With transition-state theory on optB88-vdW//r2SCAN+rVV10, we obtain for Hf(NO3)4 adsorbed on a full inhibitor layer of butanethiol (bound by BuSH → C4H9S* + ½ H2; 6.1 per nm²), less one molecule per cell, on clean W(110) surface (1.48 nm² cell, gas at 10 Pa) (remark: not checked against measurements; the adsorbed precursor is ionized, so this holds only at about one per cell; the reference layer relaxed to a lower form; with estimated vibrations) a log10 of the fractional coverage of physisorbed or chemisorbed intact molecules in equilibrium with the gas at 250 °C, not counting reactions of -1.8.
Calculations on tricarbonyl(trimethylenemethane)ruthenium adsorbed on a full inhibitor layer of CF3C2H4SH (bound by CF3C2H4SH → C3H4SF3* + ½ H2; 5.6 per nm²), less one molecule per cell, on bare TiN(100) (1.78 nm² cell, gas at 10 Pa) with transition-state theory on rev-vdW-DF2//r2SCAN+rVV10 (remark: not checked against measurements; its electronic state is in doubt; with estimated vibrations) yield a log10 of the fractional coverage of physisorbed or chemisorbed intact molecules in equilibrium with the gas at 250 °C, not counting reactions of -9.9.
Calculations on bis(acetylacetonato)dicarbonylruthenium adsorbed on a full inhibitor layer of butanethiol (bound by BuSH → C4H9S* + ½ H2; 6.1 per nm²) on clean Cu(111) surface (1.48 nm² cell, gas at 10 Pa) with transition-state theory on r2SCAN+rVV10 (remark: not checked against measurements; with estimated vibrations) yield a log10 of the fractional coverage of physisorbed or chemisorbed intact molecules in equilibrium with the gas at 250 °C, not counting reactions of -11.9.
With transition-state theory on optB88-vdW//r2SCAN+rVV10, we obtain for bis(cyclopentadienyl)cobalt adsorbed on a full inhibitor layer of (dimethylamino)trimethylsilane (bound by SiMe3(NMe2) → SiC5H14N* + ½ H2; 1.9 per nm²), less one molecule per cell, on clean Ru(0001) surface (1.57 nm² cell, gas at 10 Pa) (remark: not checked against measurements; with estimated vibrations) a log10 of the fractional coverage of physisorbed or chemisorbed intact molecules in equilibrium with the gas at 250 °C, not counting reactions of -0.4.